Calculated properties

Compound & Symmetry & Functional & Volume [Å3/atom] \\
\hline
CdSn$_{3}$S$_{3}$Te & R3m & GGA-PBEsol & 30.3 \\